r²SCAN0 predicts that UAs2 (space group P4/nmm, no. 129) has a spin moment of U of 2.02 μB. As measured, it has an ordered moment of 1.6 μB (for U, 4.2 K).
vdW-DF-cx predicts that UB4 (space group P4/mbm, no. 127) has a spin moment of U of 0.00 μB.
rev-vdW-DF2 gives cubic UN a spin moment of U of 1.05 μB. Experimentally, it has an ordered moment of 0.75 μB (NaCl type, for U, extrapolated to 0 K, neutron diffraction).
rVV10 gives α-USi2 a spin moment of U of 1.71 μB.
PBE+D3 predicts that UO (space group Fm-3m) has a spin moment of U of 1.48 μB.